{"compound": "monoclinic (P21/c) ZrO2 with Sn on 6.25% of the cation sites and uncompensated vacancies on 3.12% of the O sites", "system": "stress-free, one quasi-random Zr30Sn2O62 cell", "method": "r2SCAN+rVV10", "mean Bader charge of Sn [e]": 1.48, "mean Bader charge of Zr [e]": 2.67, "mean Bader charge of O [e]": -1.34}
{"compound": "polar o-Hf0.5Zr0.5O2 with 6.25% of the cations replaced by Sn", "system": "σ = 0, single SQS configuration, Hf15Zr15Sn2O64", "method": "r2SCAN+rVV10", "mean Bader charge of Sn [e]": 2.60, "mean Bader charge of Hf [e]": 2.73, "mean Bader charge of Zr [e]": 2.69, "mean Bader charge of O [e]": -1.35}
{"compound": "P42/nmc-phase HfO2 with 6.25% Sn cation substitution and uncompensated vacancies on 3.12% of the O sites", "system": "σ = 0, single SQS configuration, Hf30Sn2O62", "method": "r2SCAN+rVV10", "mean Bader charge of Sn [e]": 1.45, "mean Bader charge of Hf [e]": 2.73, "mean Bader charge of O [e]": -1.37}
{"compound": "P42/nmc-phase ZrO2 with 3.12% Sn cation substitution and uncompensated vacancies on 1.56% of the O sites", "system": "σ = 0, single SQS configuration, Zr31SnO63", "method": "r2SCAN+rVV10", "mean Bader charge of Sn [e]": 1.44, "mean Bader charge of Zr [e]": 2.69, "mean Bader charge of O [e]": -1.35}
{"compound": "monoclinic Hf0.5Zr0.5O2, space group P21/c, with Sn substituted on 6.25% of the cation sublattice", "system": "Hf15Zr15Sn2O64 SQS supercell, one configuration, matched to the polar phase's (001) plane at +2% biaxial strain, own lowest-energy orientation", "method": "r2SCAN+rVV10", "mean Bader charge of Sn [e]": 2.61, "mean Bader charge of Hf [e]": 2.72, "mean Bader charge of Zr [e]": 2.69, "mean Bader charge of O [e]": -1.35}
{"compound": "monoclinic HfO2, space group P21/c, with Sn substituted on 12.5% of the cation sublattice", "system": "σ = 0, single SQS configuration, Hf28Sn4O64", "method": "r2SCAN+rVV10", "mean Bader charge of Sn [e]": 2.61, "mean Bader charge of Hf [e]": 2.72, "mean Bader charge of O [e]": -1.36}
{"compound": "Sn:ZrO2 in the antipolar Pbca phase, 25 cation% Sn", "system": "σ = 0, single SQS configuration, Zr24Sn8O64", "method": "r2SCAN+rVV10", "mean Bader charge of Sn [e]": 2.60, "mean Bader charge of Zr [e]": 2.69, "mean Bader charge of O [e]": -1.33}
{"compound": "tin-doped ZrO2, orthorhombic, space group Pbcn (No. 60), 18.8% cation-site doping", "system": "σ = 0, single SQS configuration, Zr26Sn6O64", "method": "r2SCAN+rVV10", "mean Bader charge of Sn [e]": 2.61, "mean Bader charge of Zr [e]": 2.70, "mean Bader charge of O [e]": -1.34}
{"compound": "tin-doped tetragonal-phase ZrO2 (P42/nmc), doping level 12.5% of cation sites", "system": "σ = 0, single SQS configuration, Zr28Sn4O64", "method": "r2SCAN+rVV10", "mean Bader charge of Sn [e]": 2.58, "mean Bader charge of Zr [e]": 2.70, "mean Bader charge of O [e]": -1.34}
{"compound": "tin-doped tetragonal-phase ZrO2 (P42/nmc), doping level 3.12% of cation sites", "system": "σ = 0, single SQS configuration, Zr31SnO64", "method": "r2SCAN+rVV10", "mean Bader charge of Sn [e]": 2.58, "mean Bader charge of Zr [e]": 2.70, "mean Bader charge of O [e]": -1.35}
{"compound": "orthorhombic Pca2_1 HfO2 doped with Sn on 3.12% of the cation sites, with uncompensated vacancies on 1.56% of the O sites", "system": "σ = 0, single SQS configuration, Hf31SnO63", "method": "r2SCAN+rVV10", "mean Bader charge of Sn [e]": 1.46, "mean Bader charge of Hf [e]": 2.73, "mean Bader charge of O [e]": -1.37}
{"compound": "monoclinic (P21/c) HfO2 with Sn on 25% of the cation sites", "system": "stress-free, one quasi-random Hf24Sn8O64 cell", "method": "r2SCAN+rVV10", "mean Bader charge of Sn [e]": 2.60, "mean Bader charge of Hf [e]": 2.73, "mean Bader charge of O [e]": -1.35}